Simulation summary

According to optB86b-vdW, antifluorite Be2B (Fm-3m) has a C33 of 262 GPa, a C44 of 136 GPa and a C66 of 136 GPa. According to BEEF-vdW, hexagonal HoMnO3 (P6_3cm, #185) (remark: 4f moments left out) has a magnetic moment of 0.3 Bohr magnetons per atom.